Relaxed structures from a DFT study of the reaction Al-O-H* + ZrCl4 → Al-O-ZrCl3* + HCl (next cycle's ligand exchange; following O-H* + AlMe3 → O-AlMe2* + CH4 and then O-AlMe2* + H2O → O-AlMe(OH)* + CH4 and then O-AlMe(OH)* + H2O → O-Al(OH)2* + CH4; the grafted Al is bonded to one O and one OH of the surface) on α-cristobalite SiO2(101) with 4.9 single silanols per nm²

They can include metastable forms, forms that only their symmetry keeps from distorting, and reference structures, such as a clean host or a free molecule. Many lattices were held, and may come from another functional. Learned potentials proposed many of the starting structures, and made any amorphous part.

A slab (1 Al, 4 Cl, 17 H, 66 O, 32 Si and 1 Zr atoms), relaxed in r2SCAN+rVV10 with the first 40 atoms held:
121
Lattice="12.8567 0 0 -2.0524 12.6918 0 0 0 27.5" pbc="T T F"
H 7.08 2.814 6
H 3.353 5.987 6
H -0.375 9.16 6
H 8.755 12.333 6
H 1.73 0.184 6.474
H 10.859 3.357 6.474
H 7.132 6.53 6.474
H 3.405 9.703 6.474
O 5.86 1.102 7.332
O 2.133 4.275 7.332
O 11.262 7.448 7.332
O 7.535 10.621 7.332
Si 6.589 2.542 7.355
Si 2.862 5.715 7.355
Si -0.866 8.888 7.355
Si 8.264 12.061 7.355
Si 2.254 0.294 7.843
O 9.266 0.518 7.774
Si 11.383 3.467 7.843
O 5.539 3.691 7.774
Si 7.656 6.64 7.843
O 1.812 6.864 7.774
Si 3.929 9.813 7.843
O 10.942 10.037 7.774
O 0 2.816 7.898
O 9.129 5.989 7.898
O 5.402 9.162 7.898
O 1.675 12.335 7.898
Si 5.232 0.017 8.345
O 2.383 1.84 8.29
Si 1.505 3.19 8.345
O 11.512 5.013 8.29
Si 10.634 6.363 8.345
O 7.785 8.186 8.29
Si 6.907 9.536 8.345
O 4.058 11.358 8.29
O 7.806 2.577 8.414
O 4.078 5.75 8.414
O 0.351 8.923 8.414
O 9.48 12.096 8.414
Si 1.654 8.063 8.85
Si 9.108 1.72 8.851
O 10.407 2.677 8.867
Si 5.376 4.89 8.853
O 6.678 5.85 8.867
O 2.953 9.025 8.866
Si 10.782 11.237 8.854
O -0.775 12.195 8.865
O 5.243 0.699 9.808
O 1.523 3.831 9.827
O 10.627 7.007 9.827
O 6.904 10.183 9.823
O 8.942 1.125 10.349
O 5.167 4.307 10.344
O 1.5 7.448 10.334
O 10.602 10.648 10.348
Si 4.535 0.46 11.234
O 1.726 11.726 11.176
O 0.06 2.214 11.274
Si 0.866 3.62 11.286
O 9.174 5.389 11.295
Si 9.976 6.793 11.288
O 5.505 8.547 11.339
Si 6.284 9.966 11.286
O 3.538 1.658 11.617
O -0.131 4.847 11.618
O 8.973 8.019 11.626
O 5.248 11.168 11.625
Si 9.447 1.385 11.869
Si 5.674 4.494 11.872
Si 1.959 7.713 11.865
Si -1.743 10.886 11.871
O 7.141 3.86 12.064
O 2.112 9.29 12.142
O -0.279 10.258 12.114
O 10.895 0.748 12.159
O 9.552 2.951 12.202
O 5.809 6.07 12.23
O 3.428 7.1 12.176
O -1.619 12.459 12.196
O 5.727 0.477 12.347
Si 1.272 10.662 12.328
Si 12.45 1.132 12.394
O 2.024 3.634 12.414
Si 8.664 4.294 12.385
O 11.151 6.815 12.393
Si 4.977 7.432 12.39
O 7.471 10.049 12.372
Si 5.027 12.374 12.663
O 8.363 0.623 12.826
Si 3.336 2.765 12.801
O 4.634 3.737 12.845
Si -0.374 5.975 12.761
O 0.887 6.989 12.822
Si 8.779 9.16 12.757
O 10.061 10.138 12.851
O 1.636 11.292 13.745
O -0.164 1.738 13.879
O 8.756 4.866 13.888
O 5.307 8.049 13.907
H 6.279 8.06 14.051
O 8.441 8.386 14.144
H 0.75 1.722 14.202
O 2.99 2.082 14.218
O -0.707 5.311 14.201
O 4.628 11.711 14.151
H 9.617 5.102 14.254
H -0.153 4.596 14.528
H 3.601 1.494 14.717
H 5.326 11.209 14.688
Al 2.911 11.543 14.858
H 8.331 8.895 14.957
Cl 2.784 6.944 15.575
O 3.204 9.968 15.65
O 4.601 0.32 15.663
H 2.372 9.47 15.678
Cl 6.311 10.19 15.961
Zr 4.631 8.308 16.227
H 5.117 0.724 16.361
Cl 6.342 6.698 16.498
Cl 4.144 8.638 18.489

A slab (1 Al, 4 Cl, 17 H, 66 O, 32 Si and 1 Zr atoms), relaxed in r2SCAN+rVV10 with the first 40 atoms held:
121
Lattice="12.8567 0 0 -2.0524 12.6918 0 0 0 27.5" pbc="T T F"
H 7.08 2.814 6
H 3.353 5.987 6
H -0.375 9.16 6
H 8.755 12.333 6
H 1.73 0.184 6.474
H 10.859 3.357 6.474
H 7.132 6.53 6.474
H 3.405 9.703 6.474
O 5.86 1.102 7.332
O 2.133 4.275 7.332
O 11.262 7.448 7.332
O 7.535 10.621 7.332
Si 6.589 2.542 7.355
Si 2.862 5.715 7.355
Si -0.866 8.888 7.355
Si 8.264 12.061 7.355
Si 2.254 0.294 7.843
O 9.266 0.518 7.774
Si 11.383 3.467 7.843
O 5.539 3.691 7.774
Si 7.656 6.64 7.843
O 1.812 6.864 7.774
Si 3.929 9.813 7.843
O 10.942 10.037 7.774
O 0 2.816 7.898
O 9.129 5.989 7.898
O 5.402 9.162 7.898
O 1.675 12.335 7.898
Si 5.232 0.017 8.345
O 2.383 1.84 8.29
Si 1.505 3.19 8.345
O 11.512 5.013 8.29
Si 10.634 6.363 8.345
O 7.785 8.186 8.29
Si 6.907 9.536 8.345
O 4.058 11.358 8.29
O 7.806 2.577 8.414
O 4.078 5.75 8.414
O 0.351 8.923 8.414
O 9.48 12.096 8.414
Si 1.645 8.063 8.84
Si 9.107 1.722 8.854
O 10.409 2.677 8.866
Si 5.376 4.89 8.851
O 6.677 5.851 8.868
O 2.956 9.011 8.87
Si 10.783 11.237 8.856
O -0.775 12.196 8.864
O 5.266 0.711 9.799
O 1.531 3.83 9.829
O 10.675 7 9.824
O 6.913 10.141 9.846
O 5.169 4.305 10.342
O 1.406 7.448 10.317
O 10.611 10.648 10.349
O 8.934 1.158 10.362
O 1.803 11.683 11.131
Si 4.583 0.431 11.229
O 0.118 2.196 11.298
Si 0.922 3.599 11.307
O 9.235 5.382 11.299
Si 10.056 6.776 11.293
Si 6.341 9.937 11.336
O 5.526 8.539 11.417
O 3.564 1.604 11.631
O 9.06 8 11.63
O -0.07 4.827 11.664
O 5.321 11.148 11.683
Si 1.982 7.694 11.799
Si 9.473 1.387 11.877
Si 5.705 4.46 11.861
Si -1.699 10.87 11.864
O 7.19 3.857 12.011
O 3.435 7.007 11.962
O 10.924 0.732 12.098
O 2.17 9.253 12.12
O -0.224 10.241 12.056
O -1.584 12.44 12.208
O 5.783 0.467 12.328
O 9.587 2.945 12.267
O 5.827 6.034 12.259
Si 1.328 10.637 12.29
Si 12.471 1.106 12.395
O 2.102 3.612 12.409
Si 8.705 4.294 12.382
O 11.243 6.79 12.39
Si 4.945 7.375 12.362
O 7.536 9.987 12.415
Si 5.072 12.372 12.695
O 8.409 0.623 12.849
Si 3.388 2.714 12.815
O 4.698 3.677 12.845
Si -0.292 5.957 12.803
Si 8.858 9.113 12.788
O 0.994 6.975 12.877
O 10.128 10.111 12.856
O 1.686 11.283 13.693
O -0.234 1.702 13.89
O 8.908 4.848 13.888
O 5.037 7.847 13.947
H 8.599 5.725 14.146
H 0.66 1.791 14.249
O 3.044 2.046 14.233
O 8.626 8.289 14.163
O 4.658 11.751 14.192
O -0.378 5.372 14.301
H 5.625 7.196 14.44
H 11.763 4.769 14.529
H 1.862 6.935 14.581
H 3.622 1.419 14.728
H 5.344 11.251 14.711
H 8.171 8.716 14.901
Al 2.899 11.449 14.888
O 3.334 9.925 15.599
O 4.554 0.224 15.692
Cl 2.466 6.672 15.714
Cl 6.448 10.072 15.989
Cl 6.056 6.52 16.219
Zr 4.508 8.555 16.16
H 5.024 0.601 16.436
Cl 4.04 8.458 18.452

A slab (1 Al, 4 Cl, 17 H, 66 O, 32 Si and 1 Zr atoms), relaxed in r2SCAN+rVV10 with the first 40 atoms held:
121
Lattice="12.8567 0 0 -2.0524 12.6918 0 0 0 27.5" pbc="T T F"
H 7.08 2.814 6
H 3.353 5.987 6
H -0.375 9.16 6
H 8.755 12.333 6
H 1.73 0.184 6.474
H 10.859 3.357 6.474
H 7.132 6.53 6.474
H 3.405 9.703 6.474
O 5.86 1.102 7.332
O 2.133 4.275 7.332
O 11.262 7.448 7.332
O 7.535 10.621 7.332
Si 6.589 2.542 7.355
Si 2.862 5.715 7.355
Si -0.866 8.888 7.355
Si 8.264 12.061 7.355
Si 2.254 0.294 7.843
O 9.266 0.518 7.774
Si 11.383 3.467 7.843
O 5.539 3.691 7.774
Si 7.656 6.64 7.843
O 1.812 6.864 7.774
Si 3.929 9.813 7.843
O 10.942 10.037 7.774
O 0 2.816 7.898
O 9.129 5.989 7.898
O 5.402 9.162 7.898
O 1.675 12.335 7.898
Si 5.232 0.017 8.345
O 2.383 1.84 8.29
Si 1.505 3.19 8.345
O 11.512 5.013 8.29
Si 10.634 6.363 8.345
O 7.785 8.186 8.29
Si 6.907 9.536 8.345
O 4.058 11.358 8.29
O 7.806 2.577 8.414
O 4.078 5.75 8.414
O 0.351 8.923 8.414
O 9.48 12.096 8.414
Si 1.654 8.064 8.848
Si 9.108 1.721 8.853
O 10.408 2.676 8.866
Si 5.378 4.892 8.855
O 6.678 5.852 8.865
O 2.954 9.024 8.865
Si 10.78 11.235 8.856
O -0.776 12.193 8.865
O 5.237 0.697 9.809
O 1.506 3.824 9.832
O 10.661 7.012 9.819
O 6.899 10.187 9.822
O 1.494 7.443 10.328
O 10.584 10.637 10.345
O 8.933 1.147 10.36
O 5.189 4.328 10.358
Si 4.516 0.471 11.231
O 9.157 5.378 11.22
Si 9.963 6.783 11.25
O 1.684 11.749 11.174
O 0.056 2.202 11.299
Si 0.85 3.616 11.292
O 5.47 8.561 11.32
Si 6.263 9.973 11.28
O 3.535 1.687 11.605
O -0.153 4.843 11.619
O 8.954 8.009 11.552
O 5.241 11.183 11.621
Si 9.422 1.397 11.888
Si 5.66 4.536 11.897
Si 1.937 7.728 11.859
Si 11.077 10.856 11.877
O 7.134 3.929 12.139
O 2.089 9.307 12.119
O -0.306 10.248 12.113
O 10.868 0.765 12.181
O 9.525 2.964 12.239
O 3.401 7.117 12.189
O -1.672 12.428 12.211
O 5.702 0.476 12.35
O 5.781 6.111 12.264
Si 1.241 10.673 12.32
Si 12.43 1.12 12.416
O 2.011 3.65 12.417
Si 8.676 4.333 12.371
O 11.102 6.79 12.395
Si 4.945 7.474 12.403
O 7.444 10.025 12.375
Si 8.739 9.11 12.724
Si 5.002 12.375 12.675
O 8.331 0.636 12.836
Si 3.326 2.781 12.8
Si -0.398 5.981 12.752
O 0.847 7.01 12.804
O 10.034 10.069 12.842
O 4.615 3.764 12.852
O 1.604 11.298 13.738
O 8.902 5.018 13.829
O -0.177 1.713 13.901
O 5.258 8.144 13.898
H 6.228 8.257 14.035
O 8.285 8.363 14.096
H 0.738 1.719 14.218
O 2.98 2.087 14.21
H 9.791 4.952 14.205
O -0.728 5.331 14.202
O 4.593 11.7 14.151
H 8.643 7.497 14.327
H -0.063 4.791 14.639
H 3.59 1.498 14.711
H 5.281 11.201 14.715
Al 2.873 11.545 14.859
Cl 2.724 6.971 15.521
O 4.572 0.336 15.645
H 2.303 9.479 15.682
O 3.134 9.977 15.673
Cl 6.2 10.217 16.026
Zr 4.582 8.317 16.225
H 5.069 0.73 16.362
Cl 6.265 6.662 16.433
Cl 4.075 8.537 18.496

A slab (1 Al, 4 Cl, 17 H, 66 O, 32 Si and 1 Zr atoms), relaxed in r2SCAN+rVV10 with the first 40 atoms held:
121
Lattice="12.8567 0 0 -2.0524 12.6918 0 0 0 27.5" pbc="T T F"
H 7.08 2.814 6
H 3.353 5.987 6
H -0.375 9.16 6
H 8.755 12.333 6
H 1.73 0.184 6.474
H 10.859 3.357 6.474
H 7.132 6.53 6.474
H 3.405 9.703 6.474
O 5.86 1.102 7.332
O 2.133 4.275 7.332
O 11.262 7.448 7.332
O 7.535 10.621 7.332
Si 6.589 2.542 7.355
Si 2.862 5.715 7.355
Si -0.866 8.888 7.355
Si 8.264 12.061 7.355
Si 2.254 0.294 7.843
O 9.266 0.518 7.774
Si 11.383 3.467 7.843
O 5.539 3.691 7.774
Si 7.656 6.64 7.843
O 1.812 6.864 7.774
Si 3.929 9.813 7.843
O 10.942 10.037 7.774
O 0 2.816 7.898
O 9.129 5.989 7.898
O 5.402 9.162 7.898
O 1.675 12.335 7.898
Si 5.232 0.017 8.345
O 2.383 1.84 8.29
Si 1.505 3.19 8.345
O 11.512 5.013 8.29
Si 10.634 6.363 8.345
O 7.785 8.186 8.29
Si 6.907 9.536 8.345
O 4.058 11.358 8.29
O 7.806 2.577 8.414
O 4.078 5.75 8.414
O 0.351 8.923 8.414
O 9.48 12.096 8.414
Si 1.654 8.063 8.85
Si 9.108 1.72 8.851
O 10.407 2.677 8.865
Si 5.376 4.89 8.852
O 6.677 5.85 8.867
O 2.954 9.024 8.866
Si 10.781 11.237 8.854
O -0.775 12.195 8.864
O 5.245 0.701 9.807
O 1.528 3.834 9.825
O 10.628 7.006 9.828
O 6.904 10.182 9.823
O 5.165 4.306 10.342
O 1.5 7.446 10.334
O 10.598 10.651 10.349
O 8.942 1.128 10.35
Si 4.536 0.463 11.232
O 1.723 11.731 11.171
O 0.057 2.22 11.267
Si 0.866 3.624 11.281
O 9.174 5.396 11.305
Si 9.979 6.798 11.291
O 5.502 8.55 11.34
Si 6.283 9.969 11.286
O 3.539 1.663 11.614
O -0.128 4.854 11.607
O 8.979 8.027 11.628
O 5.248 11.172 11.623
Si 9.445 1.39 11.872
Si 5.67 4.497 11.87
Si 1.957 7.715 11.865
Si -1.746 10.893 11.87
O 7.138 3.864 12.064
O 2.107 9.294 12.137
O -0.283 10.263 12.11
O 10.895 0.756 12.163
O 9.548 2.957 12.205
O 5.806 6.073 12.225
O 3.426 7.105 12.18
O -1.619 12.467 12.192
O 5.726 0.48 12.347
Si 1.269 10.666 12.321
Si 12.45 1.14 12.39
O 2.021 3.634 12.413
Si 8.66 4.298 12.389
O 11.155 6.818 12.396
Si 4.976 7.435 12.39
O 7.468 10.05 12.374
Si 5.027 12.377 12.664
O 8.362 0.625 12.827
Si 3.335 2.767 12.799
O 4.628 3.744 12.846
Si -0.372 5.973 12.759
O 0.885 6.991 12.824
Si 8.78 9.167 12.759
O 10.057 10.151 12.854
O 1.632 11.298 13.738
O -0.158 1.753 13.872
O 8.742 4.868 13.894
O 5.31 8.047 13.909
H 6.282 8.064 14.049
O 8.443 8.392 14.146
H 0.754 1.724 14.199
O 2.988 2.082 14.215
O -0.7 5.291 14.192
O 4.627 11.713 14.151
H 9.597 5.121 14.262
H -0.196 4.52 14.471
H 3.597 1.495 14.716
H 5.323 11.209 14.687
Al 2.907 11.532 14.855
H 8.325 8.9 14.958
Cl 2.794 6.918 15.578
H 2.376 9.43 15.607
O 3.201 9.94 15.612
O 4.597 0.295 15.681
Cl 6.306 10.189 15.961
Zr 4.63 8.298 16.224
H 5.108 0.686 16.39
Cl 6.351 6.702 16.505
Cl 4.13 8.652 18.479

A slab (1 Al, 4 Cl, 17 H, 66 O, 32 Si and 1 Zr atoms), relaxed in r2SCAN+rVV10 with the first 40 atoms held:
121
Lattice="12.8567 0 0 -2.0524 12.6918 0 0 0 27.5" pbc="T T F"
H 7.08 2.814 6
H 3.353 5.987 6
H -0.375 9.16 6
H 8.755 12.333 6
H 1.73 0.184 6.474
H 10.859 3.357 6.474
H 7.132 6.53 6.474
H 3.405 9.703 6.474
O 5.86 1.102 7.332
O 2.133 4.275 7.332
O 11.262 7.448 7.332
O 7.535 10.621 7.332
Si 6.589 2.542 7.355
Si 2.862 5.715 7.355
Si -0.866 8.888 7.355
Si 8.264 12.061 7.355
Si 2.254 0.294 7.843
O 9.266 0.518 7.774
Si 11.383 3.467 7.843
O 5.539 3.691 7.774
Si 7.656 6.64 7.843
O 1.812 6.864 7.774
Si 3.929 9.813 7.843
O 10.942 10.037 7.774
O 0 2.816 7.898
O 9.129 5.989 7.898
O 5.402 9.162 7.898
O 1.675 12.335 7.898
Si 5.232 0.017 8.345
O 2.383 1.84 8.29
Si 1.505 3.19 8.345
O 11.512 5.013 8.29
Si 10.634 6.363 8.345
O 7.785 8.186 8.29
Si 6.907 9.536 8.345
O 4.058 11.358 8.29
O 7.806 2.577 8.414
O 4.078 5.75 8.414
O 0.351 8.923 8.414
O 9.48 12.096 8.414
Si 9.099 1.717 8.853
O 10.408 2.666 8.869
Si 5.379 4.895 8.86
O 6.684 5.846 8.866
Si 1.646 8.066 8.85
O 2.958 9.012 8.868
Si 10.783 11.241 8.855
O -0.772 12.197 8.864
O 5.31 0.702 9.794
O 10.641 6.983 9.835
O 6.944 10.135 9.843
O 1.535 3.782 9.854
O 8.851 1.128 10.34
O 1.392 7.506 10.343
O 5.18 4.372 10.379
O 10.614 10.692 10.363
O 1.852 11.585 11.056
Si 4.613 0.339 11.188
O 0.032 2.129 11.247
Si 0.867 3.513 11.3
O 9.253 5.273 11.276
Si 10.01 6.709 11.295
O 5.595 8.38 11.285
Si 6.338 9.817 11.301
O 3.533 1.487 11.535
O 5.259 10.988 11.638
O -0.089 4.751 11.674
O 8.985 7.901 11.667
Si 9.375 1.288 11.864
Si 5.649 4.505 11.929
Si 1.918 7.682 11.861
Si -1.736 10.883 11.894
O 10.84 0.642 12.008
O 3.385 7.025 11.987
O 7.132 3.911 12.122
O -0.242 10.31 12.092
O 5.784 0.388 12.313
O 9.476 2.836 12.295
O 2.087 9.234 12.282
Si 1.32 10.658 12.299
O -1.656 12.442 12.332
Si 12.348 1.089 12.376
O 2.021 3.425 12.449
Si 8.685 4.245 12.404
O 11.193 6.732 12.393
Si 4.886 7.436 12.406
O 7.494 9.89 12.423
O 5.69 6.031 12.465
Si 3.374 2.593 12.703
Si 5.021 12.19 12.67
O 8.354 0.455 12.831
O 4.62 3.597 12.798
Si -0.35 5.891 12.8
Si 8.839 9.052 12.81
O 10.098 10.063 12.828
O 0.914 6.903 12.858
O 1.695 11.507 13.611
H 3.204 0.708 13.839
O 12.379 1.824 13.815
O 4.973 8.279 13.793
O 8.856 4.903 13.876
O 3.238 1.662 14.079
O 4.562 11.492 14.123
H 9.752 4.981 14.231
O -0.701 5.231 14.238
O 8.736 8.428 14.292
H 8.229 7.62 14.42
H 4.222 8.418 14.391
H 4.989 10.648 14.353
H 0.178 1.642 14.499
H -0.206 4.463 14.544
Al 2.726 11.449 15.024
H 6.016 0.825 15.464
O 3.214 9.901 15.612
O 5.185 0.389 15.683
Cl 5.037 3.495 16.007
Cl 0.724 11.934 16.348
Cl 1.381 2.618 16.374
H 2.762 9.496 16.353
Zr 3.593 1.672 16.451
Cl 3.926 1.575 18.76

A slab (1 Al, 4 Cl, 17 H, 66 O, 32 Si and 1 Zr atoms), relaxed in r2SCAN+rVV10 with the first 40 atoms held:
121
Lattice="12.8567 0 0 -2.0524 12.6918 0 0 0 27.5" pbc="T T F"
H 7.08 2.814 6
H 3.353 5.987 6
H -0.375 9.16 6
H 8.755 12.333 6
H 1.73 0.184 6.474
H 10.859 3.357 6.474
H 7.132 6.53 6.474
H 3.405 9.703 6.474
O 5.86 1.102 7.332
O 2.133 4.275 7.332
O 11.262 7.448 7.332
O 7.535 10.621 7.332
Si 6.589 2.542 7.355
Si 2.862 5.715 7.355
Si -0.866 8.888 7.355
Si 8.264 12.061 7.355
Si 2.254 0.294 7.843
O 9.266 0.518 7.774
Si 11.383 3.467 7.843
O 5.539 3.691 7.774
Si 7.656 6.64 7.843
O 1.812 6.864 7.774
Si 3.929 9.813 7.843
O 10.942 10.037 7.774
O 0 2.816 7.898
O 9.129 5.989 7.898
O 5.402 9.162 7.898
O 1.675 12.335 7.898
Si 5.232 0.017 8.345
O 2.383 1.84 8.29
Si 1.505 3.19 8.345
O 11.512 5.013 8.29
Si 10.634 6.363 8.345
O 7.785 8.186 8.29
Si 6.907 9.536 8.345
O 4.058 11.358 8.29
O 7.806 2.577 8.414
O 4.078 5.75 8.414
O 0.351 8.923 8.414
O 9.48 12.096 8.414
Si 1.646 8.065 8.848
Si 9.102 1.718 8.854
O 10.409 2.668 8.868
Si 5.38 4.897 8.861
O 6.685 5.848 8.865
O 2.956 9.015 8.869
Si 10.781 11.239 8.852
O -0.773 12.196 8.865
O 5.312 0.675 9.808
O 1.516 3.789 9.848
O 10.651 6.994 9.83
O 6.941 10.154 9.837
O 8.871 1.139 10.349
O 1.399 7.486 10.333
O 10.599 10.662 10.347
O 5.191 4.387 10.386
O 1.756 11.656 11.117
Si 4.579 0.38 11.2
O 0.005 2.185 11.298
Si 0.855 3.561 11.306
O 9.252 5.296 11.259
Si 10.01 6.731 11.287
O 5.55 8.43 11.257
Si 6.322 9.849 11.291
O 3.558 1.589 11.502
O 8.979 7.924 11.643
O 5.258 11.039 11.632
O -0.09 4.813 11.66
Si 1.92 7.694 11.849
Si 9.389 1.319 11.874
Si 5.666 4.559 11.932
Si 11.092 10.872 11.878
O 3.383 7.034 12.003
O 10.843 0.662 12.058
O 7.143 3.951 12.135
O -0.285 10.262 12.094
O 2.093 9.261 12.212
O 9.486 2.868 12.296
Si 1.264 10.647 12.308
O -1.648 12.44 12.256
O 5.733 0.384 12.35
Si 12.37 1.091 12.397
O 2.033 3.506 12.424
Si 8.698 4.279 12.403
O 5.722 6.093 12.44
O 11.176 6.758 12.402
Si 4.883 7.478 12.398
O 7.465 9.897 12.426
Si 3.389 2.686 12.681
Si 5.014 12.242 12.658
O 8.336 0.507 12.831
O 4.627 3.689 12.823
Si -0.352 5.934 12.806
Si 8.812 9.055 12.803
O 10.049 10.096 12.825
O 0.905 6.956 12.861
O 1.615 11.403 13.683
O 4.971 8.34 13.771
H 3.023 0.823 13.856
O 12.529 1.755 13.859
O 8.898 4.958 13.864
O 3.281 1.747 14.044
O 4.584 11.496 14.127
H 9.789 4.954 14.24
O -0.691 5.268 14.24
O 8.696 8.402 14.269
H 5.074 10.672 14.316
H 8.429 7.481 14.352
H 4.233 8.459 14.394
H 0.127 1.268 14.564
H -0.068 4.657 14.654
Al 2.835 11.305 14.893
O 3.21 9.751 15.52
O 4.751 0.045 15.912
Cl 1.625 0.07 15.908
Cl 5.425 2.952 16.105
Cl 1.897 3.695 16.11
H 5.592 0.438 16.188
H 2.739 9.325 16.236
Zr 3.327 1.792 16.368
Cl 3.372 1.497 18.691

A slab (1 Al, 17 H, 66 O and 32 Si atoms), relaxed in r2SCAN+rVV10 with the first 40 atoms held:
116
Lattice="12.8567 0 0 -2.0524 12.6918 0 0 0 27.5" pbc="T T F"
H 7.08 2.814 6
H 3.353 5.987 6
H -0.375 9.16 6
H 8.755 12.333 6
H 1.73 0.184 6.474
H 10.859 3.357 6.474
H 7.132 6.53 6.474
H 3.405 9.703 6.474
O 5.86 1.102 7.332
O 2.133 4.275 7.332
O 11.262 7.448 7.332
O 7.535 10.621 7.332
Si 6.589 2.542 7.355
Si 2.862 5.715 7.355
Si -0.866 8.888 7.355
Si 8.264 12.061 7.355
Si 2.254 0.294 7.843
O 9.266 0.518 7.774
Si 11.383 3.467 7.843
O 5.539 3.691 7.774
Si 7.656 6.64 7.843
O 1.812 6.864 7.774
Si 3.929 9.813 7.843
O 10.942 10.037 7.774
O 0 2.816 7.898
O 9.129 5.989 7.898
O 5.402 9.162 7.898
O 1.675 12.335 7.898
Si 5.232 0.017 8.345
O 2.383 1.84 8.29
Si 1.505 3.19 8.345
O 11.512 5.013 8.29
Si 10.634 6.363 8.345
O 7.785 8.186 8.29
Si 6.907 9.536 8.345
O 4.058 11.358 8.29
O 7.806 2.577 8.414
O 4.078 5.75 8.414
O 0.351 8.923 8.414
O 9.48 12.096 8.414
Si 9.108 1.72 8.854
O 10.408 2.676 8.868
Si 5.378 4.893 8.855
O 6.68 5.849 8.865
Si 1.65 8.063 8.851
O 2.953 9.021 8.866
Si 10.783 11.237 8.856
O -0.775 12.198 8.865
O 5.218 0.674 9.82
O 1.519 3.845 9.815
O 10.649 7.007 9.824
O 6.923 10.187 9.823
O 1.456 7.458 10.334
O 8.932 1.142 10.36
O 5.192 4.325 10.356
O 10.613 10.654 10.354
O 0.044 2.21 11.244
O 9.163 5.378 11.25
O 5.447 8.538 11.234
Si 4.519 0.47 11.259
Si 0.834 3.626 11.254
Si 9.966 6.786 11.264
Si 6.252 9.939 11.262
O 1.689 11.747 11.267
O 3.544 1.699 11.615
O -0.187 4.842 11.564
O 8.961 8.01 11.584
O 5.231 11.154 11.603
Si 9.408 1.383 11.892
Si 5.647 4.554 11.896
Si 1.922 7.712 11.864
Si 11.081 10.888 11.893
O 3.391 7.097 12.134
O 10.869 0.784 12.194
O 7.115 3.939 12.165
O 2.052 9.284 12.171
O -0.316 10.278 12.192
O -1.669 12.464 12.224
O 9.491 2.95 12.251
O 5.78 6.126 12.252
O 5.728 0.491 12.353
Si 12.43 1.155 12.391
O 1.985 3.672 12.384
Si 8.661 4.329 12.387
O 11.117 6.805 12.402
Si 4.932 7.492 12.373
O 7.401 9.977 12.399
Si 1.243 10.667 12.413
Si -0.406 5.947 12.732
Si 8.737 9.123 12.744
Si 4.997 12.338 12.661
O 8.337 0.587 12.835
Si 3.3 2.812 12.786
O 4.586 3.799 12.849
O 0.86 6.951 12.824
O 9.999 10.128 12.832
O 5.152 8.192 13.83
O 1.616 11.256 13.842
O -0.148 1.815 13.852
O 8.908 4.992 13.855
O -0.746 5.213 14.146
O 4.565 11.615 14.121
H 0.777 1.794 14.151
O 2.922 2.143 14.198
H 9.822 4.952 14.175
H 6.046 8.123 14.195
O 8.387 8.4 14.161
H -0.305 4.376 14.335
H 8.807 7.553 14.353
H 5.007 10.794 14.397
H 3.588 1.58 14.689
Al 2.836 11.661 14.983
O 4.671 0.632 15.412
H 5.074 1.003 16.197
O 3.302 10.556 16.192
H 2.801 9.794 16.475

A slab (1 Al, 3 Cl, 16 H, 66 O, 32 Si and 1 Zr atoms), relaxed in r2SCAN+rVV10 with the first 40 atoms held:
119
Lattice="12.8567 0 0 -2.0524 12.6918 0 0 0 27.5" pbc="T T F"
H 7.08 2.814 6
H 3.353 5.987 6
H -0.375 9.16 6
H 8.755 12.333 6
H 1.73 0.184 6.474
H 10.859 3.357 6.474
H 7.132 6.53 6.474
H 3.405 9.703 6.474
O 5.86 1.102 7.332
O 2.133 4.275 7.332
O 11.262 7.448 7.332
O 7.535 10.621 7.332
Si 6.589 2.542 7.355
Si 2.862 5.715 7.355
Si -0.866 8.888 7.355
Si 8.264 12.061 7.355
Si 2.254 0.294 7.843
O 9.266 0.518 7.774
Si 11.383 3.467 7.843
O 5.539 3.691 7.774
Si 7.656 6.64 7.843
O 1.812 6.864 7.774
Si 3.929 9.813 7.843
O 10.942 10.037 7.774
O 0 2.816 7.898
O 9.129 5.989 7.898
O 5.402 9.162 7.898
O 1.675 12.335 7.898
Si 5.232 0.017 8.345
O 2.383 1.84 8.29
Si 1.505 3.19 8.345
O 11.512 5.013 8.29
Si 10.634 6.363 8.345
O 7.785 8.186 8.29
Si 6.907 9.536 8.345
O 4.058 11.358 8.29
O 7.806 2.577 8.414
O 4.078 5.75 8.414
O 0.351 8.923 8.414
O 9.48 12.096 8.414
Si 1.653 8.065 8.846
Si 9.107 1.72 8.855
O 10.407 2.676 8.866
Si 5.377 4.891 8.854
O 6.677 5.852 8.866
O 2.957 9.022 8.866
Si 10.781 11.236 8.854
O -0.776 12.195 8.865
O 5.237 0.713 9.8
O 1.5 3.829 9.829
O 10.681 7.003 9.82
O 6.888 10.162 9.839
O 1.484 7.457 10.33
O 10.589 10.632 10.339
O 8.932 1.143 10.36
O 5.188 4.321 10.355
O 1.733 11.715 11.137
Si 4.529 0.455 11.225
O 9.163 5.364 11.208
Si 9.975 6.767 11.243
O 0.066 2.197 11.3
Si 0.854 3.613 11.293
Si 6.286 9.947 11.314
O 5.492 8.534 11.378
O 8.971 8 11.527
O 3.521 1.643 11.62
O -0.151 4.835 11.634
O 5.264 11.149 11.688
Si 9.433 1.383 11.886
Si 5.666 4.497 11.894
Si 1.937 7.724 11.86
Si -1.753 10.85 11.864
O 7.147 3.903 12.122
O -0.275 10.244 12.079
O 10.88 0.746 12.165
O 9.544 2.952 12.238
O 3.398 7.081 12.156
O 2.117 9.295 12.153
O -1.651 12.421 12.198
O 5.728 0.483 12.326
O 5.779 6.068 12.29
Si 1.269 10.671 12.307
Si 12.441 1.106 12.41
O 2.03 3.65 12.4
Si 8.688 4.315 12.356
O 11.098 6.767 12.402
Si 4.935 7.423 12.411
O 7.471 9.978 12.408
Si 8.788 9.08 12.725
Si 5.007 12.375 12.702
O 8.347 0.628 12.844
Si 3.32 2.755 12.802
O 4.633 3.712 12.847
Si -0.393 5.976 12.765
O 0.848 7.009 12.805
O 10.068 10.059 12.83
O 1.614 11.353 13.699
O 8.909 5.007 13.815
O -0.182 1.689 13.899
O 5.201 8.055 13.947
O 8.424 8.29 14.097
H 6.123 8.375 14.065
H 0.734 1.727 14.215
O 2.95 2.094 14.218
H 9.793 4.914 14.199
O -0.71 5.341 14.223
H 8.789 7.404 14.224
O 4.564 11.756 14.195
H 3.551 1.503 14.739
H 0.006 4.95 14.732
H 5.241 11.234 14.724
Al 2.794 11.578 14.914
Cl 2.86 6.708 15.413
O 4.494 0.399 15.649
O 3.1 10.11 15.791
Cl 6.292 9.989 15.858
Zr 4.194 8.61 15.999
H 4.908 0.748 16.438
Cl 4.437 8.194 18.299
